DFT results

- monoclinic Hf$_2$Zr$_2$Pd (space group C2/m): r2SCAN meta-GGA product of resistivity and electron mean free path along the least favourable axis 17.0 ×10⁻¹⁶ Ω m²
- tetragonal Au$_3$In (space group I4/mmm): r2SCAN meta-GGA product of resistivity and electron mean free path along the least favourable axis 11.0 ×10⁻¹⁶ Ω m²
- orthorhombic Mg$_2$Ni$_2$Zn (space group Immm): r2SCAN meta-GGA product of resistivity and electron mean free path along the least favourable axis 12.8 ×10⁻¹⁶ Ω m²
- rhombohedral GaTi$_4$Se$_8$ (space group R-3m): r2SCAN meta-GGA product of resistivity and electron mean free path along the least favourable axis 215 ×10⁻¹⁶ Ω m², transport spin polarization 27 %
- orthorhombic Rh$_4$Al$_{21}$ (space group Cmce): r2SCAN meta-GGA product of resistivity and electron mean free path along the least favourable axis 163 ×10⁻¹⁶ Ω m²
- Ta5Si3B (space group P63/mcm): r2SCAN meta-GGA product of resistivity and electron mean free path along the least favourable axis 18.7 ×10⁻¹⁶ Ω m²
- orthorhombic BaPd$_5$Si$_2$ (space group Immm): r2SCAN meta-GGA product of resistivity and electron mean free path along the least favourable axis 21.0 ×10⁻¹⁶ Ω m²
- trigonal ZnMnAsO$_6$ (space group P-31c): r²SCAN+U product of resistivity and electron mean free path along the least favourable axis 70.0 ×10⁻¹⁶ Ω m², transport spin polarization 100 %
- tetragonal Cr$_3$Mn$_2$N (space group P4$_1$): r2SCAN meta-GGA product of resistivity and electron mean free path along the least favourable axis 98.8 ×10⁻¹⁶ Ω m²
- orthorhombic Sc$_2$RhPtAl$_4$ (space group Amm2): r2SCAN meta-GGA product of resistivity and electron mean free path along the least favourable axis 16.8 ×10⁻¹⁶ Ω m²
- tetragonal La$_2$Pt$_3$ZnSi$_4$ (space group P-4m2): r2SCAN meta-GGA product of resistivity and electron mean free path along the least favourable axis 47.7 ×10⁻¹⁶ Ω m²
- tetragonal Mg$_3$Pt$_4$Cu (space group P4/mmm): r2SCAN meta-GGA product of resistivity and electron mean free path along the least favourable axis 13.4 ×10⁻¹⁶ Ω m²
- hexagonal Hf$_3$Zr$_3$NiSn$_2$ (space group P-62m): r2SCAN meta-GGA product of resistivity and electron mean free path along the least favourable axis 44.4 ×10⁻¹⁶ Ω m²
- hexagonal Y$_{10}$In$_3$Te$_3$ (space group P-62m): r2SCAN meta-GGA product of resistivity and electron mean free path along the least favourable axis 70.7 ×10⁻¹⁶ Ω m²
- trigonal Ag$_3$Zn$_2$Ga$_4$ (space group P3m1): r2SCAN meta-GGA product of resistivity and electron mean free path along the least favourable axis 14.6 ×10⁻¹⁶ Ω m²
- rhombohedral Po (space group R-3m): r²SCAN+rVV10 product of resistivity and electron mean free path along the least favourable axis 7.20 ×10⁻¹⁶ Ω m²
- tetragonal Y$_4$Rh$_3$Zn (space group P4/mmm): r2SCAN meta-GGA product of resistivity and electron mean free path along the least favourable axis 12.9 ×10⁻¹⁶ Ω m²
- SrZrRuO6 (space group P-31c): r2SCAN meta-GGA product of resistivity and electron mean free path along the least favourable axis 90.6 ×10⁻¹⁶ Ω m², transport spin polarization 100 %
- monoclinic La$_6$SnSe$_3$S$_2$ (space group C2/m): r²SCAN+rVV10 product of resistivity and electron mean free path along the least favourable axis 30.7 ×10⁻¹⁶ Ω m²
- TiNb5C6 (space group C2/m): r2SCAN meta-GGA product of resistivity and electron mean free path along the least favourable axis 10.3 ×10⁻¹⁶ Ω m²
- Y5Mg4Pd2 (space group Pbam): r2SCAN meta-GGA product of resistivity and electron mean free path along the least favourable axis 27.3 ×10⁻¹⁶ Ω m²
- tetragonal SrAu$_3$Ge (space group I4mm): r2SCAN meta-GGA product of resistivity and electron mean free path along the least favourable axis 17.3 ×10⁻¹⁶ Ω m²
- V3Ru3Rh2 (space group Pmmm): r2SCAN meta-GGA product of resistivity and electron mean free path along the least favourable axis 9.77 ×10⁻¹⁶ Ω m², transport spin polarization 3 %
- orthorhombic ScW$_3$B$_4$ (space group Pmm2): r2SCAN meta-GGA product of resistivity and electron mean free path along the least favourable axis 30.9 ×10⁻¹⁶ Ω m²